reaction of adsorbed HCOOH with adsorbed O to give adsorbed HCOO and adsorbed OH on Mo(110) pre-covered with 10.7 O atoms per nm², periodic surface cell of 1.12 square nanometres
functional: optB88-vdW//rev-vdW-DF2
remark: the same calculation in rev-vdW-DF2 missed its lab check on clean surfaces' barriers; the layer rearranges into a lower form than its reference; the layer has a lower arrangement that the search missed
activation barrier from the separately adsorbed reactants: 0.24 eV